{"compound": "B19′ NiTi", "system": "+2.4% shear, axes [100] and [010]", "method": "DFT (r2SCAN)", "density of states N(E) averaged over approximately E_F ± 0.2 eV [states/eV per atom]": 0.507, "average Fermi velocity [10⁵ m/s]": 2.661, "strain-induced change in total energy [meV/atom]": 2.277, "stress in shear [GPa]": 2.229}
{"compound": "Ti₄PdAg₃", "space_group": "#123", "method": "r²SCAN+SOC", "density of states N(E) averaged over approximately E_F ± 0.2 eV [states/eV per atom]": 1.202}
{"compound": "LaYRu₂Ge₂Si₄", "space_group": "#38", "method": "DFT (r2SCAN)", "density of states N(E) averaged over approximately E_F ± 0.2 eV [states/eV per atom]": 0.357}
{"compound": "ZrCuGe", "space_group": "#129", "method": "DFT (r2SCAN)", "density of states N(E) averaged over approximately E_F ± 0.2 eV [states/eV per atom]": 0.370, "direction-averaged Drude plasma frequency [eV]": 4.600, "intraband plasma energy for polarisation parallel to the basal plane [eV]": 4.732, "unscreened plasma frequency along c [eV]": 4.324, "orientationally averaged ρλ figure of merit [10⁻¹⁶ Ω m²]": 14.50, "basal-plane ρλ [10⁻¹⁶ Ω m²]": 14.42}
{"compound": "SrCo2As2", "space_group": "I4/mmm", "method": "BEEF-vdW", "density of states N(E) averaged over approximately E_F ± 0.2 eV [states/eV per atom]": 0.621, "spin polarization near E_F [%]": 25.10, "maximum site-projected spin moment [μ_B]": 0.582}
{"compound": "RuPb2", "space_group": "I4/mcm", "system": "at 6 GPa", "method": "DFT (r2SCAN)", "density of states N(E) averaged over approximately E_F ± 0.2 eV [states/eV per atom]": 0.751}
{"compound": "Mg₂IrPtCu₄", "space_group": "#139", "method": "vdW-DF-cx", "density of states N(E) averaged over approximately E_F ± 0.2 eV [states/eV per atom]": 0.320}
{"compound": "TiNb3C4", "space_group": "Pm-3m", "method": "DFT (PBEsol)", "density of states N(E) averaged over approximately E_F ± 0.2 eV [states/eV per atom]": 0.328}
{"compound": "IrAl₃", "space_group": "#164", "method": "M06-SX", "density of states N(E) averaged over approximately E_F ± 0.2 eV [states/eV per atom]": 0.301}
{"compound": "ZrTa₂NbSi₂", "space_group": "#8", "method": "DFT (PBEsol)", "density of states N(E) averaged over approximately E_F ± 0.2 eV [states/eV per atom]": 0.615, "G_H [GPa]": 121.7, "Young's modulus E in the Hill approximation [GPa]": 302.1, "orientationally averaged ρλ figure of merit [10⁻¹⁶ Ω m²]": 13.51, "Poisson's ratio (Voigt–Reuss–Hill average)": 0.242, "longitudinal sound speed in the polycrystalline material [km s⁻¹]": 5.947}
{"compound": "MoRh", "space_group": "#166", "method": "DFT (PBEsol)", "density of states N(E) averaged over approximately E_F ± 0.2 eV [states/eV per atom]": 0.906, "average Fermi velocity [10⁵ m/s]": 6.035, "total energy with respect to the Pmma structure [meV/atom]": 174.3}
{"compound": "LiRh₂NiC", "space_group": "#123", "method": "DFT (LDA)", "density of states N(E) averaged over approximately E_F ± 0.2 eV [states/eV per atom]": 0.804}
{"compound": "Rh3NiGa2", "space_group": "P-3m1", "system": "+2.25% shear strain between [0001] and [11-20]", "method": "rMS-RPBEl", "density of states N(E) averaged over approximately E_F ± 0.2 eV [states/eV per atom]": 0.512, "spin polarization near E_F [%]": -47.49, "maximum site-projected spin moment [μ_B]": 1.013}
{"compound": "Hf3GaN2", "space_group": "Immm", "method": "hybrid DFT (HSE06)", "density of states N(E) averaged over approximately E_F ± 0.2 eV [states/eV per atom]": 0.223}
{"compound": "Lu4Ir2AgAuC2", "space_group": "I4/mmm", "system": "+2.25% shear strain between [100] and [001]", "method": "DFT (r2SCAN)", "density of states N(E) averaged over approximately E_F ± 0.2 eV [states/eV per atom]": 0.244, "strain-induced change in total energy [meV/atom]": 1.350, "stress in shear [GPa]": 1.061}
{"compound": "HfGeS2", "space_group": "R-3m", "method": "r²SCAN+SOC", "density of states N(E) averaged over approximately E_F ± 0.2 eV [states/eV per atom]": 0.434, "average Fermi velocity [10⁵ m/s]": 6.570}